Cu-site Pb (Pb_Cu) (site 1 of 2) in kesterite CZGS (I-4) (1 of 8 replaced) was studied in DFT (PBEsol), where its substitution energy equals 2.2 eV.
Within DFT-LDA, C-site Si (Si_C) in tungsten semicarbide (Pbcn) (1 of 8 replaced) (remark: doubtful: it includes the strain energy of another functional's geometry) is found to have a substitution energy of 3.6 eV.
W-site Bi (Bi_W) in wolframite-type magnesium tungsten oxide (P2/c) (1 of 8 replaced) was studied in DFT-LDA (remark: doubtful: it includes the strain energy of another functional's geometry), where its substitution energy equals 7.9 eV.
Within DFT (PBEsol), N-site O (O_N) (next to 1 Al and 3 Ga) in Ga3AlN2P2 (P3m1) (1 of 8 replaced) is found to have a substitution energy of -1.7 eV.
Zn-site Al (Al_Zn) in ordered SrMg0.8Zn0.2 (P4/mmm) (1 of 4 replaced) was studied in optPBE-vdW (remark: doubtful: it includes the strain energy of another functional's geometry), where its substitution energy equals 0.1 eV.
Al-site Sn (Sn_Al) in La5Pd2Al (Fmmm) (1 of 4 replaced) was studied in rev-vdW-DF2 (remark: doubtful: it includes the strain energy of another functional's geometry), where its substitution energy equals -1.1 eV.
Zn-site In (In_Zn) in HfPd9Zn2 (P4/mmm) (1 of 4 replaced) was studied in hybrid DFT (HSE06), where its substitution energy equals -0.8 eV.
Within DFT (r2SCAN), Ge-site In (In_Ge) in LaIr2SnGe (P4/nmm) (1 of 8 replaced) is found to have a substitution energy of 0.8 eV.
Ni-site Mn (Mn_Ni) in Ni2Zr2Ge3 (P2_1/m) (1 of 8 replaced) was studied in DFT (r2SCAN), where its substitution energy equals 1.0 eV.
Co-site Zn (Zn_Co) in Y2CoPtC (P4/mmm) (1 of 6 replaced) was studied in MACE-MPA-0 (machine-learned potential), where its substitution energy equals 1.1 eV.
S-site P (P_S) (site 3 of 3) in In2Sb2S3Te3 (R3m) (1 of 12 replaced) was studied in r²SCAN+rVV10, where its substitution energy equals 1.9 eV.
Within DFT (r2SCAN), Fe substituting for Cu in Ba2CuZn (P63/mmc) (1 in 8) (remark: doubtful) is found to have a substitution energy of 1.2 eV.